Computed values

| formula | case | functional | remark | result |
|---|---|---|---|---|
| Ge at the coincidence interface of Mo(001) with TiN(001) | one solute atom per 0.79 nm², matched at 8:9 surface cells, rotated by 45°, TiN strained by -0.7% and -0.7% | DFT (r2SCAN) | this method missed its lab check; an idealized interface, with no sites tried inside the TiN | change in Griffith work of interfacial separation per solute atom (Rice-Wang, negative if embrittling), solute on the TiN fracture surface 2.33 eV; change in work of separation per unit area, solute on the TiN fracture surface 0.47 J/m^2 |
| Mo at the Σ5 (210)[001] symmetric tilt grain boundary in bcc W | one solute atom per 0.90 nm² | DFT (r2SCAN) | only its sign was checked against measurements | ΔW_sep per solute atom (Rice-Wang), as-cleaved solute site, negative for embrittlement -0.29 eV; change in the Griffith work of interfacial separation due to the solute (solute left at the site where cleavage finds it) -0.05 J/m^2 |
| chlorine substituting for cobalt at the Σ5 (310)[001] symmetric tilt grain boundary in fluorite CoSi2 | A = 0.89 nm² per solute | RPBE | not checked against measurements; the host has moments that may be an artifact; the fracture surfaces are metastable | Rice-Wang change in work of separation per solute atom, solute at its most stable site on either fracture surface (negative if embrittling) -4.77 eV |
| S substituting for Ti at the coincidence interface of C54 TiSi2(001) with Si-terminated 3C-SiC(111) | 1 solute atom/0.59 nm², supercell matching 3:7 surface cells, rotation θ = 10.7°, ε(SiC) = 1.6%, 1%, with a < b < c | DFT (r2SCAN) | this method missed its lab check; an idealized interface, with no sites tried inside the SiC | change in Griffith work of interfacial separation per solute atom (Rice-Wang, negative if embrittling), solute on the TiSi2 fracture surface -1.82 eV; change in work of separation per unit area, solute on the TiSi2 fracture surface -0.49 J/m^2 |
| N at the coincidence interface of Ir(111) with N-terminated WC-type TaN(0001) | one solute per 1.02 nm² of interface, lattice-matched at 16:13 surface cells with a 13.9° twist, mismatch strain of 2.7% and 2.7% taken up by TaN | RPBE | the same calculation in r2SCAN missed its lab check; an idealized interface, with no sites tried inside the TaN; the fracture surfaces are metastable | effect of solute on work of separation, per solute atom, Rice-Wang (positive = cohesion-enhancing, negative = embrittling), Ir-side fracture surface carrying the solute -2.49 eV |
| Ru substituting for Ni at the Σ5 (310)[001] symmetric tilt grain boundary in NiAl with the CsCl structure | A = 0.78 nm² per solute | DFT-PBEsol | not checked against measurements | Rice-Wang change in work of separation per solute atom, solute at its most stable site on either fracture surface (negative if embrittling) 0.14 eV |
| O at the Al(111)/TiN(111) coincidence interface with Ti-terminated TiN | one solute per 0.90 nm² of interface, lattice-matched at 13:12 surface cells with a 16.1° twist, mismatch strain of -1.7% and -1.7% taken up by TiN | RPBE | the same calculation in r2SCAN missed its lab check; an idealized interface, with no sites tried inside the TiN; the fracture surfaces are metastable; the conductor would break within itself first | effect of solute on work of separation, per solute atom, Rice-Wang (positive = cohesion-enhancing, negative = embrittling), Al-side fracture surface carrying the solute -0.68 eV |
| Mn at the fcc Cu Σ13 (320)[001] symmetric tilt boundary | A = 0.69 nm² per solute | DFT-PBEsol | only its sign in r2SCAN was checked against measurements | Rice-Wang change in work of separation per solute atom, solute at its most stable site on either fracture surface (negative if embrittling) 0.31 eV |
| F at the Σ13 symmetric tilt grain boundary of bcc Mo with boundary plane (431) and tilt axis [-111] | A = 1.01 nm² per solute | RPBE | only its sign in r2SCAN was checked against measurements | Rice-Wang change in work of separation per solute atom, solute at its most stable site on either fracture surface (negative if embrittling) -3.73 eV |
| H segregant at the coincidence interface between Rh(111) and β-Si3N4(0001) | one solute per 1.56 nm² of interface, lattice-matched at 25:3 surface cells with a 30° twist, mismatch strain of 2% and 2% taken up by Si3N4 | DFT-PBEsol | the same calculation in r2SCAN missed its lab check; an idealized interface, with no sites tried inside the Si3N4 | effect of solute on work of separation, per solute atom, Rice-Wang (positive = cohesion-enhancing, negative = embrittling), Rh-side fracture surface carrying the solute -0.19 eV |
| nitrogen at the coincidence-lattice interface of ruthenium (0001) with the titanium-terminated (111) face of TiN | one solute per 1.01 nm² of interface, lattice-matched at 16:13 surface cells with a 13.9° twist, mismatch strain of 0.3% and 0.3% taken up by TiN | RPBE | the same calculation in r2SCAN missed its lab check; an idealized interface, with no sites tried inside the TiN; the conductor would break within itself first | effect of solute on work of separation, per solute atom, Rice-Wang (positive = cohesion-enhancing, negative = embrittling), Ru-side fracture surface carrying the solute -0.26 eV |
| Ti at the Mo/TaN coincidence phase boundary, (110) plane of Mo against the Ta-terminated (0001) plane of WC-type TaN | one solute per 1.05 nm² of interface, lattice-matched at 15:14 surface cells with a 0.4° twist, mismatch strain of 1.4% and -0.7% taken up by TaN | RPBE | the same calculation in r2SCAN missed its lab check; an idealized interface, with no sites tried inside the TaN | effect of solute on work of separation, per solute atom, Rice-Wang (positive = cohesion-enhancing, negative = embrittling), Mo-side fracture surface carrying the solute -0.20 eV |
| substitutional S on Ni sites at the (110) twin boundary of MnP-type NiSi | A = 0.68 nm² per solute | RPBE | not checked against measurements; the fracture surfaces are metastable | ΔW_sep per solute atom (Rice-Wang), as-cleaved solute site, negative for embrittlement -2.02 eV |
| ruthenium substituting for aluminum at the (211) twin boundary in θ-CuAl2 | A = 0.74 nm² per solute | RPBE | not checked against measurements | ΔW_sep per solute atom (Rice-Wang), as-cleaved solute site, negative for embrittlement 1.15 eV |
| interstitial O at the metastable form of the coincidence interface of IrAl(110) with O-terminated α-quartz SiO2(0001) | one solute atom per 1.27 nm², matched at 10:6 surface cells, rotated by 0°, SiO2 strained by 1.4% and -0.6% | DFT-PBEsol | the same calculation in r2SCAN missed its lab check; an idealized interface, with no sites tried inside the SiO2; the partner has distorted; the clean interface may be only metastable; the conductor would break within itself first; the fracture surfaces are metastable; the bare oxygen-rich face may have a lower form | change in Griffith work of interfacial separation per solute atom (Rice-Wang, negative if embrittling), solute on the IrAl fracture surface -1.82 eV |
| Ta at the [1-100](11-23) STGB in hcp Ru (tilt axis [1-100], boundary plane (11-23)) | A = 0.83 nm² per solute | DFT (r2SCAN) | only its sign was checked against measurements; the host has moments that may be an artifact | Rice-Wang change in work of separation per solute atom, solute at its most stable site on either fracture surface (negative if embrittling) 0.30 eV; change in work of separation per unit area (solute at its most stable site on either fracture surface) 0.06 J/m^2 |